With r2SCAN, we obtain for B on Al's site next to Ga on Al's site in wurtzite AlN in P63mc (charge 0) a Bader charge of Al (one atom 3.7 Å from the defect's centre) of 2.41 e, a Bader charge of Al (one atom 3.9 Å from the defect's centre) of 2.42 e, a Bader charge of Al (mean over 2 atoms 4.3 Å from the defect's centre) of 2.41 e and a Bader charge of Al (one atom 5.6 Å from the defect's centre) of 2.41 e. With r2SCAN on r2SCAN+rVV10 geometries, we obtain for a surface Al atom (bonded to 3 O, and to Cl of the adsorbate; 0.4 Å above the adsorbate-free surface's top heavy atom; one of 3 alike) beside intact adsorbed GaCl3 on clean α-Al2O3(0001) surface (adsorption density 0.73 nm⁻²) a Bader charge of Al (ground state) of 2.46 e and a Bader charge of Al (with the core hole, counting its charge) of 2.88 e.